Calculated properties

- Nb5RuSiGe (P-4m2, #115), m/n superlattice, m = 2, n = 2: rev-vdW-DF2 density of states within about 0.4 eV of the Fermi level 0.511 states/eV per atom